the gas-phase dissociative electron attachment e⁻ + SeMePh → SeMe⁻ + Ph | r²SCAN-D4//ωB97X-D3(BJ) (remark: not checked against measurements) | minimum energy thermochemically required for the reaction at 0 K 1.32 eV
interstitial oxygen near the interface between amorphous Al₂O₃ and bixbyite In₂O₃(001), in amorphous Al₂O₃, 5.0 Å away from interface 1, relaxed coordination 2 × Al + 1 × O in charge state 0 and 3 × Al in charge state -2 | DFT-HSE06 (remark: one site in one model; a metastable level; its depth differs with its charge; this method missed its lab check) | ε(0/-1) above EV of bixbyite In₂O₃ 2.54 eV | transition level below conduction band of bixbyite In2O3 (0/-1) 0.06 eV | E(0/-1) − EV, with EV of amorphous Al₂O₃ 2.51 eV | CTL (0/-1) depth below the a-Al₂O₃ CBM 2.93 eV | ε(-1/-2) above EV of bixbyite In₂O₃ 1.67 eV | transition level below conduction band of bixbyite In2O3 (-1/-2) 0.94 eV
amorphous indium gallium zinc oxide with an atomic ratio of In:Ga:Zn = 5:1:6, O atom (of a hydroxyl; neighbours Zn at 2.04 Å (which has 4 O), Zn at 2.22 Å (5 O), In at 2.52 Å (6 O); H at 0.970 Å; 0.97 Å from the defect) at interstitial H (charge +1; as a hydroxyl; nearest metals Zn at 2.4 Å, Ga at 2.6 Å, Zn at 2.6 Å, Zn at 2.7 Å and In at 2.8 Å), spectral broadening 1 eV, measured ZnO peak used as the energy calibration standard | r²SCAN with half a core hole (remark: not checked against measurements; a learned potential made the glass) | O K-edge peak absorption cross section (single peak) 1.38 Mb
monoclinic hafnia, Nb–vacancy complex (Nb_Hf–V_O), charge -3, spin 1, on the O site with 3 Hf at a mean 2.08 Å, about C1 symmetry, nucleus: O with 2 Hf at 1.98 to 2.05 Å and 1 Nb at 2.17 Å, 2.17 Å from the atom with the most spin | r²SCAN on HSE06 geometries (remark: the ground state is unsure) | CQ(¹⁷O) -1.23 MHz | integrated spin magnetization in the atom's Voronoi volume 0.055 electrons
amorphous In-Ga-Zn oxide (In:Ga:Zn = 5:1:3), O atom (bonded to 4 In; to 3 In and 1 Zn without the defect; 4.00 Å from the defect) at an O vacancy (charge +2; the missing O was bonded to 2 In and 2 Zn; nearest metals In at 2.1 Å, Zn at 2.4 Å, In at 2.6 Å, Zn at 2.8 Å and Zn at 2.8 Å) | LAK on r²SCAN geometries (remark: such values missed their lab check; a learned potential made the glass; includes a lasting rearrangement of the glass; the sign means little, as η is near 1) | nuclear quadrupole coupling constant C_Q of ¹⁷O 2.35 MHz
ZB gallium(III) arsenide, Ga–S complex (Ga_As–S_As), lowest-energy structure taken separately for each charge | DD-r²SCAN (remark: the spin is unsure) | lowest eigenvalue of the elastic dipole tensor in charge state +1, with the Fermi level at the VBM (positive for lattice expansion) -1.1 eV | second-largest principal value of the elastic dipole tensor Pij at q = +1 with the Fermi level at the valence band edge (positive sign for expansion) -0.5 eV | P1 in the +1 charge state for EF = Ev (elastic dipole principal values ordered P1 ≥ P2 ≥ P3, positive for dilatation of the crystal) 5.0 eV
a-InZnO (In:Zn = 2:1), O atom (neighbours Zn at 2.03 Å (which has 4 O), Zn at 2.10 Å (5 O), In at 2.10 Å (5 O), In at 2.10 Å (6 O)), quenched sample no. 1, free of defects, convolved with a 1 eV broadening function, energies calibrated on the observed peak of ZnO | r²SCAN with a full core hole (remark: such values missed their lab check; a learned potential made the glass) | onset energy of the oxygen K-edge NEXAFS spectrum at the 0.25 Mb level 531.29 eV | absorption-weighted mean photon energy ⟨E⟩ at the O K edge from 528 to 548 eV 538.69 eV | position of the 1st of 4 absorption peaks at the O K edge 533.1 eV | energy of the 2nd of 4 peaks in the O K-edge XANES 538.0 eV | hν at O K-edge XAS peak 3 of 4 541.1 eV | oxygen K-edge absorption peak energy (4th of 4 peaks) 544.2 eV
the reaction CHOH* → HCO* + H* on Si/Ti-terminated Ti5Si3(0001) | harmonic transition-state theory on RPBE//rev-vdW-DF2 (remark: the program warned about an electronic state) | log10(k1/s⁻¹), forward step, T = 200 °C 8.6 | log10(k1/s⁻¹), forward step, T = 300 °C 9.5 | log10(k1/s⁻¹), forward step, T = 400 °C 10.1 | base-10 logarithm of the per-site reverse rate constant in s⁻¹ at 300 °C and unit coverages -8.9
Ta₃N₅ (amorphous), one He atom, most stable site in a single supercell, center 2.82 Å from the nearest unperturbed host atom, shortest guest–host distance d(He–N) = 2.84 Å | r²SCAN on r²SCAN+rVV10 geometries (remark: not checked against measurements; a learned potential made the glass) | solution energy (relative to the free gas, negative if bound) 0.06 eV
zincite (zinc(II) oxide), Ba incorporated on the Zn sublattice (Ba_Zn), neutral charge state, isotropic average | HSE06 (partly with r²SCAN force constants) + T-matrix and Boltzmann transport (remark: the same calculation in r2SCAN missed its lab check; may not be converged in the phonon mesh) | number density of defects degrading the 300 K lattice thermal conductivity by 10% 4.1e+18 cm⁻³ | number density of defects degrading the 300 K lattice thermal conductivity by 50% 1.1e+20 cm⁻³
gaseous OsMe2, name: dimethylosmium | G0W0@ωB97X-D3(BJ)//ωB97X-D3(BJ) (remark: not checked against measurements) | IE of occupied level 7, numbered from the top with degenerate levels merged 10.9 eV | IE of occupied level 8, numbered from the top with degenerate levels merged 11.3 eV | IE of occupied level 9, numbered from the top with degenerate levels merged 11.6 eV | IE of occupied level 10, numbered from the top with degenerate levels merged 14.2 eV | IE of occupied level 11, numbered from the top with degenerate levels merged 14.5 eV | IE of occupied level 12, numbered from the top with degenerate levels merged 22.1 eV
clean m-ZrO₂(1̄11), reaction Zr* + 4 CF3COOH(g) → Zr vacancy holding 4 H + Zr(CF3COO)4(g) at a top Zr atom (originally bonded to 6 O), surface unit cell of 1.33 nm² | rev-vdW-DF2//r²SCAN+rVV10 (remark: r2SCAN+rVV10 missed its lab check on which materials etch) | overall energy of reaction per atom etched -1.40 eV
4H-silicon carbide, O–vacancy complex (O_C–V_C), on a hexagonal C lattice site and a quasi-cubic C lattice site, respectively, total spin moment 1 μB in the +1 charge state and 0 μB in the 0 charge state | DD-r²SCAN + one-dimensional multiphonon theory with HSE06 coupling (remark: from an extrapolated curve; other routes probably dominate; such values missed their lab check badly, and real capture can be far faster) | direct multiphonon-emission cross section for valence-band hole capture at 300 K, q = 0 1.6e-21 cm²
a-InZnO (In:Zn = 5:1), O atom (bonded to 4 In at 2.08 to 2.30 Å), no defects, quench #5 | DFT-r2SCAN (remark: such values missed their lab check; a learned potential made the glass) | nuclear quadrupole coupling constant C_Q of ¹⁷O 1.61 MHz | quadrupolar asymmetry parameter ηQ 0.76
a free-standing (10-11) film of 6 cation layers cut from hexagonal (P-3m1) La2O3, indexed on a 3.9 × 3.9 × 6.1 Å cell, 2×1 cell, with 5 H2O taken up on each face per 55 Å² cell | r²SCAN+rVV10 (remark: not checked against measurements; sensitive to the arrangement of H) | absolute electrostatic potential energy difference between the vacuum regions on either side of the slab 0.01 eV | ionisation energy minus that of the adsorbate-free film (taken from the bulk valence band edge, mean of both sides) 3.41 eV
cobalt (Co) [P6₃/mmc, hexagonal], (202̄1) face, non-reconstructed, misoriented from (101̄1), terraces capped by a narrowly spaced plane pair, second most energetically favorable edge termination at the PBEsol level, its lowest-coordination site being Co with 6 nearest neighbors | DFT-PBEsol (remark: not checked against measurements) | surface energy σ 3.2 J m-2; vs experiment: Co (phase not stated): mean surface energy 1.95 J/m² (at melting point)